Calculated properties

Zn₂SSe in Pm, no. 6 by r2SCAN meta-GGA => a 6.764 Å, cell length b 3.906 Å, c lattice constant 12.79 Å
Ca₄SrBaP₂Sb₂ in I4mm, no. 107 by PBE0-1/3 => volume 36.6 Å3/atom
AlCo₃(112̄0) surface in P6̄m2, no. 187, 7.7 Å thick by DFT (PBEsol) => magnetic moment per atom 1.04 μ_B/atom
Pd₂IrMg₆(0001) surface in P3̄m1, no. 164, 8.5 Å thick by SCAN+rVV10 => surface energy per unit area 1.19 J m-2
Zr5Sb3 in P63/mcm by r²SCAN-L => average DOS within approximately ±0.4 eV of the Fermi level 0.851 states/eV per atom
FeCsF₄ in Pbcm, no. 57 by DFT (PBEsol) (remark: not the ground state) => calculated HOMO-LUMO gap 0.078 eV, calculated maximum bandgap in the neighbourhood of the Fermi energy 0.278 eV
La3Mn2N5 in Immm by PBEsol+SOC (remark: not the ground state) => magnetic moment per atom 0.39 μ_B/atom
Ni₉Mn₂Sb in P4/mmm, no. 123, neutral Sb-on-Mn antisite defect (SbMn), 48-atom host supercell by DFT (PBEsol) => mean outward relaxation of the nearest neighbours around the defect 0.060 Å, greatest distance moved by any host atom 0.069 Å